First-principles data

AlBPSb (P-4m2) was studied in PET-OMAD-S (machine-learned potential), where its cell volume per atom equals 18.9 Å³/atom.